| formula | space group | case | functional | conduction band minimum below the vacuum level [eV] |
|---|---|---|---|---|
| Ag3AuS2 (010) | Ibam | d_slab = 6.3 Å | hybrid DFT (HSE06) | 2.83 |
| Zr2Se3Te | Cc | 2D form, 1L nanosheet | HSE06+D3 | 4.89 |